aqueous [Ge(C9H6NO)(OH)3], trigonal bipyramidal, singlet, ligand bound by 1 phenolic O and 1 ring N; ligand, in any protonation state: 8-hydroxyquinolinate | ωB97M-V/SMD//B3LYP-D4 with no outer waters | IAO charge on Ge 1.70 e | intrinsic atomic orbital charge on the 8-hydroxyquinolinate ligand -0.23 e | average IAO charge per hydroxide ligand -0.49 e | IAO charge on the most positive H 0.407 e